{"compound": "ordered Ba1.5Sr0.5MgSi2O7", "space_group": "Cm", "system": "free holes", "method": "r2SCAN with spin–orbit coupling", "remark": "The holes are so heavy that they may hop rather than move in bands, which the calculation assumes", "highest power factor over relaxation time (900 K) [×10¹⁰ W/(m K² s)]": 12}
{"compound": "FeRhPtZn", "space_group": "F-43m", "method": "r²SCAN", "remark": "elastically unstable", "elastic constant (C11) [GPa]": 122}
{"compound": "LaIrSi", "space_group": "P6_3/mmc", "method": "r²SCAN", "field gradient Vzz (Ir) [×10²¹ V/m²]": 21.9, "field gradient's asymmetry (Ir)": 0.00}
{"compound": "Hf2(CN2)N2", "space_group": "P-3m1", "system": "Nb at the Hf position", "method": "r2SCAN with HSE06 band edges", "transition level above valence band (+1/0) [eV]": 2.86, "transition level below conduction band (+1/0) [eV]": 0.68, "transition level above valence band (0/-1) [eV]": 3.07, "transition level below conduction band (0/-1) [eV]": 0.47, "transition level above valence band (-1/-3) [eV]": 3.46, "transition level below conduction band (-1/-3) [eV]": 0.08}
{"compound": "Cr5Mn6Al", "space_group": "Cmmm", "method": "r2SCAN with spin–orbit coupling", "magnetic anisotropy constant [MJ/m³]": 0.038, "magnetic anisotropy energy [meV per magnetic atom]": 0.0037, "magnetic anisotropy field [T]": 0.19, "magnetic hardness parameter": 0.44, "bound on the energy product [kJ/m³]": 47}
{"compound": "LiCu2F4", "space_group": "P2_1/m", "method": "r2SCAN shifted to the HSE06 gap", "direct absorption at 589 nm [per μm]": 7.4, "efficiency of an ideal solar cell 0.5 μm thick by direct absorption [%]": 15.5}
{"compound": "Mg3SeS2", "space_group": "Cc", "method": "r²SCAN", "remark": "signs depend on the cell's orientation", "Pockels coefficient (r51) [pm/V]": 0.09, "Pockels coefficient (r42) [pm/V]": 0.08, "Pockels coefficient (r31) [pm/V]": 0.00, "Pockels coefficient (r53) [pm/V]": 0.00}
{"compound": "V2FeRh3", "space_group": "Cmmm", "method": "r2SCAN with spin–orbit coupling", "magnetic anisotropy constant [MJ/m³]": 0.57, "magnetic anisotropy energy [meV per magnetic atom]": 0.094}